Simulation summary

formula; space group; case; theory; remark; result; experimental value
NbAu2Ag; Cm; neutral Au interstitial, 36-atom cell, from the pure elements; TM; doubtful: it includes the strain energy of another functional's geometry; ΔEf 3.79 eV; -
Sr4Zn2AlSi5; No. 187; gallium on the zinc site, 1 in 6; LDA; doubtful: the cells may differ in a second way, such as a distortion that only some of them made, so their differences needn't come from the stated change; electronic density of states near the Fermi level (within about 0.4 eV) 0.384 states/eV per atom; -
YAu2Si2; I4/mmm; Sb substituting for Si, 1 in 10; r2SCAN; -; ΔE_sub 0.82 eV; -
Ba2AgIn2; No. 12; cadmium on the indium site (3-fold site), 1 in 12; PET-OMAD-S (machine-learned potential); -; ΔE_sub 0.31 eV; -
TaPd3; No. 194; -; PBEsol; -; calculated bandgap 0.00 eV; -
ordered InTe0.5Se0.5; No. 166; neutral tellurium-on-indium antisite, 28-atom cell; PBEsol; -; electronic density of states near the Fermi level (within about 0.4 eV) 0.452 states/eV per atom; -
Zr2Cu(110) surface; No. 139; 6.8 Å film; r2SCAN; -; calculated bandgap 0.00 eV; bulk Zr2Cu (I4/mmm): band gap = 0 eV (a metal, no gap)
NpCuPO; No. 129; neutral vacant neptunium site, 32-atom cell; PBEsol; -; "average nearest-neighbor outward relaxation at the defect site 0.135 Å; max. displacement of host atoms 0.135 Å"; -
V2Mn4GeSi; No. 123; neutral vanadium-on-germanium antisite, 32-atom cell; vdW-DF-cx; -; "electronic density of states near the Fermi level (within about 0.4 eV) 0.753 states/eV per atom; DOS spin polarization near EF -21.44 %; total magnetization of the cell 4.103 Bohr magnetons; largest local magnetic moment (spin contribution) 0.455 Bohr magnetons"; -
CrMnSb2O8; No. 65; neutral chromium-on-antimony antisite, 24-atom cell, from the pure elements; r2SCAN; "not the ground state; doubtful"; ΔEf -1.43 eV; -
ZrTa5Mo6; No. 71; -; EAM (force field); -; "Hill shear modulus 81.32 GPa; Hill-averaged Young's modulus 216.1 GPa; Hill-averaged Poisson ratio 0.329; isotropic aggregate VP 4.993 km/s; S-wave velocity of the polycrystalline material 2.521 km/s; Debye temperature from elastic wave velocities 327.3 K"; -
Mg2HfGeO6; R3; -; SevenNet-0 (machine-learned potential); -; bulk elastic modulus 147 GPa; -
Sc2SnN; No. 194; neutral nitrogen self-interstitial, 32-atom cell; HSE06; -; electronic density of states near the Fermi level (within about 0.4 eV) 0.276 states/eV per atom; -
tau-MnAl; -; niobium on the aluminum site, 12.5% Nb; HSE06; -; "electronic density of states near the Fermi level (within about 0.4 eV) 0.292 states/eV per atom; DOS spin polarization near EF -25.56 %; total magnetization of the cell 28.29 Bohr magnetons; largest local magnetic moment (spin contribution) 3.965 Bohr magnetons"; -
Mg3CdAsSe2I; P1; -; HSE06; -; formation energy -0.98 eV/atom; -
Cs2LiSb; No. 63; -; PET-MAD-S 1.6+D3(BJ) (machine-learned potential); -; bulk elastic modulus 13 GPa; -